According to rev-vdW-DF2, CH adlayer on Al-terminated Ni₂Al₃(101̄1) (lateral cell area: 1.21 nm²) (remark: not checked against measurements; lies above a mixture of thinner and denser layers in rev-vdW-DF2) has a mean formation energy per adsorbate (9.1 per nm², against CH4(g) and H2(g)) of 1.10 eV. At the optB88-vdW//rev-vdW-DF2 level, atomic phosphorus adsorbed as a layer on Rh(100) (lateral cell area: 1.16 nm²) shows a mean formation energy per adsorbate (10.3 per nm², against PH3(g) and H2(g)) of -1.93 eV and a mean formation energy per adsorbate (13.8 per nm², against PH3(g) and H2(g)) of -1.36 eV. At the RPBE//rev-vdW-DF2 level, atomic P adlayer on Al-terminated NiAl(100) (lateral cell area: 1.0 nm²) (remark: not checked against measurements) shows a mean formation energy per adsorbate (1.0 per nm², against PH3(g) and H2(g)) of -1.74 eV, a mean formation energy per adsorbate (4.0 per nm², against PH3(g) and H2(g)) of -1.44 eV, a mean formation energy per adsorbate (6.0 per nm², against PH3(g) and H2(g)) of -1.06 eV, a mean formation energy per adsorbate (10.0 per nm², against PH3(g) and H2(g)) of -0.59 eV, a mean formation energy per adsorbate (12.1 per nm², against PH3(g) and H2(g)) of -0.45 eV and a mean formation energy per adsorbate (13.1 per nm², against PH3(g) and H2(g)) of -0.35 eV. At the RPBE//rev-vdW-DF2 level, adsorbed C₂H₅ on the Al/Ru-terminated (110) surface of RuAl (lateral cell area: 1.01 nm²) (remark: not checked against measurements) shows a mean formation energy per adsorbate (1.0 per nm², against CH4(g) and H2(g)) of 1.69 eV, a mean formation energy per adsorbate (2.0 per nm², against CH4(g) and H2(g)) of 1.68 eV, a mean formation energy per adsorbate (3.0 per nm², against CH4(g) and H2(g)) of 1.70 eV, a mean formation energy per adsorbate (3.9 per nm², against CH4(g) and H2(g)) of 1.71 eV, a mean formation energy per adsorbate (4.9 per nm², against CH4(g) and H2(g)) of 1.95 eV and a mean formation energy per adsorbate (5.9 per nm², against CH4(g) and H2(g)) of 2.06 eV. At the optB88-vdW//rev-vdW-DF2 level, adsorbed NH₂ on the (100) surface of iridium (lateral cell area: 1.19 nm²) (remark: the surface itself rearranges; a forced packing, past saturation) shows a mean formation energy per adsorbate (14.3 per nm², against NH3(g) and H2(g)) of 0.07 eV. At the r²SCAN+rVV10//rev-vdW-DF2 level, an Al/Cu-terminated η2-CuAl(001) slab (axes b < c < a) with adsorbed NH (lateral cell area: 1.23 nm²) (remark: not checked against measurements; the surface itself rearranges; may be far too high, as forms that rebuild the surface were set aside) shows a mean formation energy per adsorbate (10.6 per nm², against NH3(g) and H2(g)) of -0.60 eV. At the optB88-vdW//rev-vdW-DF2 level, an Al-terminated D023-ZrAl₃(110) slab with adsorbed atomic Cl (lateral cell area: 1.47 nm²) (remark: not checked against measurements) shows a mean formation energy per adsorbate (9.5 per nm², against Cl2(g)) of -2.27 eV and a mean formation energy per adsorbate (10.2 per nm², against Cl2(g)) of -2.23 eV.